DFT results

formula & space group & system & functional & remark & result & lab value \\
\hline
tetragonal Cu4Zn5 & I4/mmm, tetragonal & - & SevenNet-l3i5 (machine-learned potential) & doubtful: it relaxed to a cell whose proportions differ from the given one's by over 8%; without LO-TO splitting & highest zone-center phonon 194 cm⁻¹ & - \\
tetragonal ordered Ta2W0.5Mo2.5 & P4/mmm, tetragonal & - & MACE-MPA-0 (machine-learned potential) & without LO-TO splitting & highest zone-center phonon 249 cm⁻¹ & - \\
LaNiAs2 & P4/nmm & (100) surface, 4.0 Å film & DFT-PBEsol & - & calculated band gap 0.00 eV & - \\
orthorhombic Ca2AgAl7 & C222, orthorhombic & - & EV93 & - & density of states within about 0.4 eV of the Fermi level 0.270 states/eV per atom & - \\
monoclinic Mg2VI6 & C2/m, monoclinic & freestanding sheet, number of layers: 1 & r2SCAN+SOC & - & magnetic moment 0.33 μB per atom & - \\
monoclinic lead titanate (PbTiO3) & P2_1/m, monoclinic & neutral vacancy on the oxygen sublattice (1-fold site), 30-atom supercell, referenced to the pure elements & DFT-HSE06 & - & formation energy 4.80 eV & - \\
tetragonal Sc3RhNi2 & P4/mmm, tetragonal & (110) slab, slab thickness = 8.9 Å & r2SCAN+rVV10 & - & work function 3.85 eV & - \\
orthorhombic Ca2AgN & Cmcm, orthorhombic & neutral vacancy on the nitrogen sublattice, 32-site supercell & DFT-r2SCAN & - & calculated gap between filled and empty levels 0.000 eV & - \\
V3Cr5 & Cmmm & neutral Cr vacancy (site 1 of 3), 32-atom cell & DFT-r2SCAN & - & mean outward shift of the defect site's first shell of neighbours -0.024 Å; largest shift of a host atom 0.025 Å & - \\
trigonal LaAg3Sb2 & P-3m1, trigonal & (10-10) slab, slab thickness = 12.0 Å & DFT-PBEsol & - & surface energy 0.91 J/m² & - \\
tetragonal NaAgGa2Te4 & I-4, tetragonal & - & MACE-MPA-0 (machine-learned potential) & - & shear modulus (Hill average) 9.21 GPa; Young's modulus (Hill average) 24.94 GPa; highest zone-centre vibration of the computed cell 185.6 cm⁻¹; Poisson's ratio (Hill average) 0.353; longitudinal speed of sound in a polycrystal 2.900 km/s; transverse speed of sound in a polycrystal 1.382 km/s & - \\
orthorhombic red lead (Pb3O4) & Pbam, orthorhombic & strontium substituting for lead (site 1 of 2), on 1 of 12 sublattice sites & DFT-HSE06 & - & calculated widest gap near the Fermi level 1.189 eV; calculated gap between filled and empty levels 0.000 eV & Pb3O4 (P42/mbc): band gap 2.1 eV (n-type) \\